Computed values

LaCuAl₁₁ (space group C2/m) was studied in r²SCAN, where its Cu–Al nearest-neighbor distance equals 2.57 angstrom, its nearest-neighbour spacing d(Al–Al) equals 2.62 angstrom and its La–Al nearest-neighbor distance equals 3.29 angstrom.

Within r²SCAN, Ba2SrIn2 (space group C2/m) is found to have a N_5d(E_F) of Ba in states/(eV·Ba atom) of 0.48, a N_4d(E_F) of Sr in states/(eV·Sr atom) of 0.55, a N_5s(E_F) of In in states/(eV·In atom) of 0.028 and a N_5p(E_F) of In in states/(eV·In atom) of 0.63.

Ca₂BiMnO₆ (space group P2₁/m) was studied in r2SCAN+U shifted to the HSE06 gap, where its refractive index for 589 nm light polarised at an angle of 25° to the a-axis equals 2.39, its b-axis refractive index at 589 nm equals 2.60 and its principal index of refraction at λ = 589 nm with vibration direction 21° from c equals 3.04.

Ba2InPbP (space group P21/m) was studied in r2SCAN+rVV10, where its formation energy from the elements equals -0.88 eV per atom.

Ba₂PdCu₃Ge₄ (space group P4̄m2) was studied in r²SCAN, where its real part of the dielectric function at 633 nm equals -7.9 and its imaginary permittivity ε″ at 633 nm equals 12.

Within r2SCAN shifted to the HSE06 gap, SrMnPoO6 (space group P312) is found to have a long-wavelength refractive index of 2.13, an electronic dielectric constant of 4.52, a refractive index n (λ = 589 nm) of 2.23, a double refraction at long wavelengths of 0.206, a birefringence (λ = 589 nm) of 0.254 and a constringence of 14.

BaPt2Cu3 (space group P6/mmm) was studied in r²SCAN, where its ρλ along the worst axis equals 21.0 ×10⁻¹⁶ Ω m².

Within r²SCAN, Mg2MnAl3S8 (space group R-3m) (remark: metallic, and in good metals electrons carry most of the heat) is found to have a Pugh's ratio B/G of 3.52, a longitudinal acoustic velocity of 6.50 km/s, a transverse speed of sound of 2.95 km/s, a Debye sound velocity v_D of 3.33 km/s, a Debye characteristic temperature of 371 K and a glass limit of κ_lat of 0.97 W/(m·K).

Within r²SCAN, La₂ZrN₂S₂ (space group I4/mmm) is found to have a Zr–N nearest-neighbor distance of 2.14 angstrom, a Zr–S nearest-neighbor distance of 2.62 angstrom and a La–N nearest-neighbor distance of 2.77 angstrom.

Within r2SCAN+rVV10, C₁₃H₉CoNO₅ (space group Imma) is found to have a Co quadrupolar coupling constant C_Q (absolute value) of 102 MHz and a highest Co NQR frequency of 21.5 MHz.

Sr₂DyCu₂GaO₇ (space group Ima2) was studied in r2SCAN+U, where its Bader partial charge averaged over Sr sites equals 1.61 e, its Bader partial charge averaged over Dy sites equals 2.19 e, its Bader partial charge averaged over Cu sites equals 1.10 e, its Bader partial charge averaged over Ga sites equals 1.84 e and its Bader partial charge averaged over O sites equals -1.35 e.

Within r²SCAN, NaTl-type LiGa is found to have a reflectance (λ = 450 nm) of 59 %, a reflectance (λ = 550 nm) of 56 %, a reflectance (λ = 633 nm) of 54 % and a reflectance (λ = 650 nm) of 54 %.

Within r²SCAN, La₄Pt₃Au₅ (space group Pm) is found to have a volume of 22.9 Å^3/atom.

Within r²SCAN, Hf₆RhSb₂ (space group P6̄2m) is found to have a real part of the dielectric function at 633 nm of -1.4 and an imaginary permittivity ε″ at 633 nm of 22.

K₂CuHgF₆ (space group I4/m) was studied in r2SCAN+U, where its fluorine 2p occupation number per atom equals 5.7 and its VBM-referenced center of mass of the occupied F 2p partial DOS equals -3.03 eV.

Within r2SCAN+rVV10, KHgIBr₂ (space group P2₁/m) is found to have a bromine 4p occupation number per atom of 5.6 and a VBM-referenced center of mass of the occupied Br 4p partial DOS of -1.39 eV.